First-principles data

crystal & system & method & ¹³C Fermi contact term a [MHz] & dipolar part of the ¹³C hyperfine interaction, (A∥ − A_iso)/2 [MHz] & spin-up minus spin-down electron count in the atom's Voronoi cell [electrons] \\
\hline
3C-carborundum & C self-interstitial, 3C polytype, charge +1, spin 1/2, about D2 symmetry, nucleus: C with 1 C at 1.31 Å and 2 Si at 1.83 Å, part of the defect and with the most spin, mean of 2 alike & PBEsol on HSE06 geometries & 11.0 & 33.6 & 0.317 \\